DFT results

[r2SCAN] B2 LuMg [Pm-3m, cubic], cell and coordinates from the r²SCAN meta-GGA: mean Fermi velocity = 5.46 ×10⁵ m/s
[RPBE//rev-vdW-DF2] the reaction Al(C2H5)F* → Al(C2H5)* + F* on Al/Co-terminated CoAl(110): activation barrier from the adsorbed reactant = 0.59 eV
[r2SCAN] non-crystalline In–Ga–Zn oxide with [In]:[Ga]:[Zn] = 1:4:1, Ga atom (with a share of the trapped electrons; neighbours O at 1.87, 1.89 and 2.08 Å; nearest metal Ga at 2.52 Å; 1.71 Å from the defect) at an O vacancy (charge 0; the missing O was bonded to 3 Ga; nearest metals Ga at 1.6 Å, Ga at 1.7 Å, Ga at 2.4 Å, Ga at 2.8 Å and Ga at 3.2 Å) (remark: such values missed their lab check; a learned potential made the glass): quadrupole coupling C_Q of ⁷¹Ga = 32.0 MHz, field-gradient asymmetry η = 0.72
[rev-vdW-DF2] CH2NH2 adsorbed on Hf/N-terminated HfN(100) (remark: the program warned about an electronic state): shortest bond from adsorbate C to surface Hf = 2.37 Å, shortest bond from adsorbate N to surface Hf = 2.39 Å, longest C-H bond length within the adsorbate = 1.11 Å, C-N bond length within the adsorbate = 1.53 Å, N-H bond length within the adsorbate = 1.03 Å
[TASK on r2SCAN geometries] La-doped ZnO (P63mc, 2.78% of Zn sites substituted, 1.2×10²¹ cm⁻³), periodic neutral impurities, r2SCAN lattice of the undoped host, spin-orbit coupling neglected (remark: the same calculation in HSE06 missed its lab check): theoretical change in the band gap on doping (between the host-like band edges) = 0.010 eV
[rev-vdW-DF2] CH3C(CH2)CH2 surface species on an MoSi2(112) slab (tetragonal, Si-terminated): shortest bond from adsorbate C to surface Si = 1.95 Å, longest C-C bond length within the adsorbate = 1.55 Å
[transition-state theory on CCSD(T)//ωB97M-V] gas-phase reaction La(OMe)3 + NH3 → La(NH2)(OMe)2 + MeOH (remark: not checked against measurements; the saddle lies below the separated products; the reactants first form a complex; the barrier from the reactants' complex may be much higher): log10 of the rate per molecule in s⁻¹ under 100 Pa of the co-reactant (200 °C) = -1.6, log10 of the rate per molecule in s⁻¹ under 100 Pa of the co-reactant (300 °C) = 0.1, log10 of the rate per molecule in s⁻¹ under 100 Pa of the co-reactant (400 °C) = 1.2
[r2SCAN+rVV10] Nb(OEt)5 adsorbed on hydroxylated α-Al2O3(0001), with 15.3 bridging OH per nm², coverage 0.73 per nm², intact: net Bader charge on the adsorbate = -0.04 e, vacuum level shift on adsorption = -0.08 eV
[PBEsol ΔSCF on HSE06 geometries] SiO2-covered 4H-SiC(1-100), C atom (bonded to 4 Si at 1.88 to 1.89 Å; 0.3 Å into the 4H-SiC from the interface) in a stack (remark: atoms' shifts narrowly missed their lab check; one small model of the interface): core-level C 1s binding-energy shift (relative to the mean line inside the 4H-SiC) = 0.25 eV, initial-state part of the C 1s shift (relative to the mean line inside the 4H-SiC) = 0.00 eV, final-state (screening) part of the C 1s shift (relative to the mean line inside the 4H-SiC) = 0.25 eV
[harmonic transition-state theory on optB88-vdW//rev-vdW-DF2] Cl loss from adsorbed CH3Cl to give CH3* and Cl* on β-Mo2N(001) with Mo/N termination (remark: the same calculation in rev-vdW-DF2 missed its lab check on barriers): log10 of the forward rate constant in s⁻¹ (200 °C) = 10.2, log10 of the forward rate constant in s⁻¹ (300 °C) = 10.9, log10 of the forward rate constant in s⁻¹ (400 °C) = 11.4, log10 of the backward rate constant in s⁻¹ (300 °C, per site at unit coverages) = -5.3, log10 of the reaction probability per collision from the gas (300 °C) = 0.0
[RPBE] H at the Σ13 (31-40) symmetric tilt grain boundary about [0001] in hcp Ru, A = 0.83 nm² per solute (remark: only its sign in r2SCAN was checked against measurements; the host has moments that may be an artifact): Rice-Wang change in the work of separation per solute atom (negative if embrittling) (solute left where the cleavage finds it) = -0.59 eV
[r2SCAN-D4//ωB97X-D3(BJ)] gas-phase dissociative ionization e⁻ + SnCl3(NMe2) → SnCl2(NMe2) + Cl⁺ + 2 e⁻ (remark: not checked against measurements): thermochemical threshold energy at 0 K = 16.12 eV
[optB88-vdW//rev-vdW-DF2] SiI3OCH(CH3)2 adsorbate on a Si/Ti-terminated (131) slab of C54-type TiSi2 (bulk axes a < b < c) (remark: the same calculation in rev-vdW-DF2 missed its lab check; an adsorbate has partly split; some starts fell apart, so it may be short-lived): adsorption energy (negative if bound) = -2.98 eV, formation energy (against CH4(g), H2O(g), SiH4(g), HI(g) and H2(g)) = -3.96 eV
[HSE06-D3(BJ)//r2SCAN+rVV10] α-cristobalite SiO2(101) with 4.9 single Si-OH groups per nm², reaction O-SiMe2(NMe2)* + OH → O-SiMe(NMe2)(OH)* + Me (ligand's substitution by a radical; following O-H* + SiMe2(NMe2)2 → O-SiMe2(NMe2)* + HNMe2; the grafted Si is bonded to one O of the surface), 1.63 nm² supercell (remark: not checked against measurements): reaction energy (from the separated reactants to the separated products) = -1.81 eV
[transition-state theory on HSE06-D3(BJ)//r2SCAN+rVV10] Cu2O(100) with bridging OH at an areal density of 5.6/nm², standing in for copper's native oxide, MoCl5 adsorbed on a full inhibitor layer of butanethiol (bound by BuSH + OH* → C4H9S* + H2O; 5.6 per nm²), less one molecule per cell,, surface cell area 1.43 nm² (remark: not checked against measurements; its electronic state is in doubt; with estimated vibrations): Arrhenius activation energy of molecular desorption (400 °C) = 1.59 eV, log10 of the rate constant of molecular desorption in s⁻¹ (250 °C) = 2.8, log10 of the rate constant of molecular desorption in s⁻¹ (400 °C) = 6.3, log10 of the rate constant of molecular desorption in s⁻¹ (550 °C) = 8.4
[r2SCAN] a-InGaZnO4 obtained at a quenching rate of 3 K ps⁻¹, O atom (bonded to 2 In and 2 Zn; 3.17 Å from the defect) at interstitial H (charge +1; as a hydroxyl; nearest metals Zn at 2.4 Å, Zn at 2.4 Å, In at 2.6 Å, Zn at 2.7 Å and In at 2.9 Å) (remark: such values missed their lab check; a learned potential made the glass): quadrupole coupling C_Q of ¹⁷O = 2.92 MHz, field-gradient asymmetry η = 0.12